First-principles data

r2SCAN+rVV10 run on polar orthorhombic (Pca21) Hf0.5Zr0.5O2 with Er on 6.25% of the cation sites and compensating vacancies on 1.56% of the O sites, (001) film at 0% biaxial strain, one quasi-random Hf15Zr15Er2O63 cell, lowest unconstrained path found for polarization reversal in 32 formula units (remark: not checked against measurements; the path passes a structure below both polar states) finished: ΔE_sw (switching barrier) = 33.8 meV per formula unit
rev-vdW-DF2 run on α-cristobalite SiO2(101) with 4.9 single silanols per nm², band of the Si-O stretch of O bonded to B and Si (mixed with the B-O stretch of OH bonded to B and Hf; one mode per cell) at the reacting site after the step B-O-H* + HfCl4 → B-O-HfCl3* + HCl (earlier: BCl3 binds at O-H and loses Cl as HCl, then H2O replaces the grafted group's Cl with OH, releasing HCl (twice)), 1.6 nm² cell (remark: such values missed their lab check in r2SCAN+rVV10; the product may have lower forms) finished: harmonic wavenumber = 1037 cm^-1
r2SCAN meta-GGA run on alpha-aluminum oxide (R-3c, No. 167), substitutional Pb on the Al site (Pb_Al), total magnetic moment 0 μB for q = +1 and 1 μB for q = 0 (remark: such energies were too low in their lab check) finished: vertical optical emission energy, conduction band to defect, charge +1 before capture = 2.36 eV, vertical defect-to-conduction-band transition energy, initial charge 0 = 5.22 eV, E_em for hole capture at q = 0 (vertical, if radiative) = 1.93 eV, vertical photoionisation energy for hole release from charge state +1 = 4.79 eV
HSE06 hybrid DFT run on 4H-silicon carbide, complex formed by F at an interstitial site and substitutional Ti on the Si site (F_i–Ti_Si), 4H polytype, charge 0, spin 1/2, on the quasi-cubic site of Si, about Cs symmetry, nucleus: C with 4 Si at 1.91 to 1.99 Å and 1 Ti at 2.20 Å, 2.2 Å from the atom with the most spin (remark: this charge is never the stable one) finished: smallest-magnitude principal value of the ¹³C hyperfine tensor = 1.23 MHz, principal ¹³C hyperfine coupling constant of intermediate magnitude = -10.4 MHz, ¹³C hyperfine principal value A_zz (largest in magnitude) = -13.9 MHz, core spin-polarisation contribution to the ¹³C Fermi contact term = -3.61 MHz
r2SCAN+rVV10//rev-vdW-DF2 run on bond scission in SiH3CH3* to give CH3* and SiH3* on Si-terminated Mo3Si(110) with a pre-existing I adlayer of 5.9 atoms per nm², periodic surface cell of 1.35 square nanometres (remark: not checked against measurements; an adsorbed state may be short-lived) finished: Δ_rE for separately adsorbed species = 1.28 eV
r2SCAN+rVV10 run on one S atom on free-standing monolayer h-BN with a four-atom hole (one N and its three neighbours), where it lands (remark: bonds of the sheet break open) finished: size of the largest atomic magnetic moment antiparallel to the main moment, integrated over its PAW sphere = 0.51 μB, largest on-site moment in the PAW sphere, magnitude = 0.54 μB
r2SCAN+rVV10 run on monolayer CuBiP2Se6 with a CuInP2S6-type structure, uniform polarization reversal at fixed lattice (remark: not checked against measurements) finished: ferroelectric switching barrier = 74.20 meV per 10-atom cell
PBEsol on HSE06 geometries run on β-gallium(III) oxide, complex formed by substitutional Hf on the Ga site and substitutional Fe on the Ga site (Hf_Ga–Fe_Ga), charge +1, spin 5/2, on the Ga site with 6 O at a mean 2.00 Å and the Ga site with 6 O at a mean 2.00 Å, about C1 symmetry, nucleus: Hf with 6 O at 2.01 to 2.15 Å, part of the defect, 3.13 Å from the atom with the most spin (remark: hardly checked against measurements for such a metal; the isotropic part lacks core polarization) finished: A_iso(¹⁷⁷Hf) = 2.55 MHz, axial part (A∥ − A_iso)/2 of the ¹⁷⁷Hf hyperfine tensor = 0.18 MHz
r2SCAN+rVV10 run on I41/amd TiO2 (anatase) as a freestanding (101) slab 6 cation layers thick, unterminated 2×1 slab cell, 39 Å², 1 Ge replacing Ti, dopants in the middle of the slab (remark: not checked against measurements; the k-mesh can miss a band edge) finished: two-surface average ionization energy (IE) = 7.68 eV, E_ea averaged over the two sides = 5.00 eV, calculated energy gap (counting any surface states) = 2.68 eV
detailed balance with unit sticking on rev-vdW-DF2 run on I* on Co/Si-terminated CoSi2(110) (remark: this method missed its lab check on binding energies) finished: common logarithm of the desorption rate coefficient k_des in s⁻¹ at 200 °C = -13.7, common logarithm of the desorption rate coefficient k_des in s⁻¹ at 300 °C = -8.9, common logarithm of the desorption rate coefficient k_des in s⁻¹ at 400 °C = -5.5
BEEF-vdW on rescaled rev-vdW-DF2 geometries run on outward diffusion of O at the Rh(111) surface, the most weakly bound atom of an adsorbed layer of 5.3 O atoms/nm² (3 per cell), with the others left on the surface, from its most stable site 2.15 to 4.3 Å deep to that up to 2.15 Å deep (remark: not checked against measurements; not the effective barrier, as the route passes a lower minimum that would trap the atom) finished: transition-state energy relative to the initial state, excluding zero-point energy = 1.43 eV
r2SCAN+rVV10 run on silicon dangling bond with two Si neighbors and one O neighbor, near the interface between Si(001) and Al2O3, 0.6 Å into the Si from interface 1, the upper (001) face of Si against Al2O3, total charge 0, reaction: among the atoms of Si-H + HCl, a step that breaks Si-H and O-H and forms Si-Cl, Al-O and H-H (remark: one path at one site in one model; the products have a lower arrangement; not checked against measurements) finished: E_FS relative to isolated neutral passivated site + HCl(g) = 0.14 eV
HSE06 hybrid DFT run on BN (F-43m), B on N's site, charge +3, spin 1/2, about C1 symmetry, nucleus: B with 2 N at 1.58 to 1.70 Å and 3 B at 1.67 to 1.87 Å, part of the defect and with the most spin (remark: this charge is never the stable one; in a test radical the isotropic part was over 25% off the all-electron value) finished: isotropic component of the boron-11 hyperfine interaction = 29.3 MHz, axial part b of the boron-11 hyperfine tensor (where A∥ = a + 2b) = 33.3 MHz
DD-r2SCAN run on rutile stannic oxide (P42/mnm, No. 136), substitutional C on the O site (C_O), total magnetic moment 1 μB for q = +3 and 0 μB for q = +2 (remark: it has rearranged away from the named sites; the same atoms are lower as another defect) finished: configuration-coordinate difference ΔQ between the q = +3 and q = +2 equilibrium geometries = 10.51 amu^½ Å, maximum ionic displacement between the +3 and +2 charge states = 0.76 Å
ωB97M-V//ωB97X-D3(BJ) run on gas-phase ligand exchange Al(CH3CH(CH3)O)(CH3)2 + GeH4 → AlH(CH3)2 + GeH3OCH(CH3)2 (remark: not checked against measurements) finished: enthalpy change from reactants to products at 298 K = 122.0 kJ/mol, ΔG_rxn (100 °C, 1 bar) = 114.2 kJ/mol, ΔG_rxn (200 °C, 1 bar) = 111.5 kJ/mol, ΔG_rxn (300 °C, 1 bar) = 108.8 kJ/mol, ΔG_rxn (400 °C, 1 bar) = 105.9 kJ/mol
r2SCAN + T-matrix run on c-indium(III) oxide, substitutional Pt on the In site (Pt_In), In(S6) site, q = +1 (remark: not checked against measurements; the defect's scattering is probably a little low; a charged defect's resonance can depend on the cell's size) finished: f_res,min from the phonon scattering phase shifts, sharp or broad resonance = 3.7 THz
DFT-LDA run on antipolar o-Hf0.5Zr0.5O2 (Pbca) doped with 12.5 cat.% Gd and with F on 6.25% of the anion sites, stress-free, Hf14Zr14Gd4O60F4 SQS supercell, one configuration (remark: not checked against measurements) finished: pseudocubic short-axis length = 5.025 Å, middle pseudocubic lattice parameter = 5.078 Å, maximum pseudocubic lattice parameter = 5.226 Å
DFT (PBEsol) run on Ga on 1L 1T-HfS2 (one adsorbed atom) (remark: the same calculation in r2SCAN+rVV10 missed its lab check on metal adatoms) finished: adsorption energy referenced to the isolated gas-phase atom (negative if bound) = -2.626 eV
optB88-vdW on rev-vdW-DF2 geometries run on bare tetragonal SrTiO3(001), TiO2-ended, ordered monolayer of the phosphonic acid C18H39O3P (R-PO(OH)2 → RPO3H* + H*, R = octadecyl, H* on a surface anion), grafting density 2.2 molecules/nm², 2 per simulation cell (remark: this kind of calculation missed its lab check; such changes were mostly too negative) finished: surface-dipole contribution to the work function change on coating (vacuum-level step, no band bending) = -0.63 eV
r2SCAN+rVV10 on rescaled r2SCAN geometries run on Ta4N5 (I4/m), C migration by the interstitial mechanism, on the way C takes a site of N and pushes that atom out (remark: not checked against measurements) finished: E_m (3D diffusion, without ZPE) = 4.20 eV, migration energy E_m for three-dimensional diffusion including r2SCAN ZPE = 4.16 eV
transition-state theory on PBEsol with r2SCAN+rVV10's prefactor run on a single P adatom on Mo(211) (remark: the same calculation in r2SCAN+rVV10 missed its lab check on barriers) finished: k_hop per path along the easiest direction (T = 25 °C) = 720 s⁻¹, k_hop per path along the easiest direction (T = 100 °C) = 67000 s⁻¹, k_hop per path along the easiest direction (T = 250 °C) = 1.2e+07 s⁻¹, k_hop per path along the easiest direction (T = 400 °C) = 2e+08 s⁻¹
DD-r2SCAN run on gallium(III) nitride (GaN), complex formed by substitutional Be on the Ga site and substitutional As on the N site (Be_Ga–As_N), ground-state configuration in each charge state (remark: not checked against measurements) finished: minimum principal component of the elastic dipole tensor, charge state -1, Fermi level at the valence band maximum (positive for expansion) = 10.1 eV, elastic dipole tensor, middle principal component, q = -1, E_F at VBM, positive if the defect expands the lattice = 12.7 eV, largest principal value of the elastic dipole tensor in charge state -1 with the Fermi level at the VBM (positive for lattice expansion) = 15.5 eV
RPBE run on diffusion of the interstitial H along the coincidence interface of Al-terminated θ-CuAl2(001) with Ta-terminated WC-type TaN(0001), domain-matched at 3:15 surface unit cells, 15° twist, TaN carrying strains of 0.1% and -3.7% (remark: the same calculation in r2SCAN missed its lab check; an idealized interface) finished: energy of the defect at the boundary minus that of the same defect in bulk CuAl2 = -0.29 eV
HSE06 on r2SCAN+rVV10 geometries run on Pca2₁ Hf0.5Zr0.5O2 with Y on 6.25% and Ta on 6.25% of the cation sites, biaxially strained (-2%) (001) film, single Hf14Zr14Y2Ta2O64 SQS, coherent polarization reversal by exchange of the polar and nonpolar spacer layers finished: calculated energy gap (at the transition state) = 5.46 eV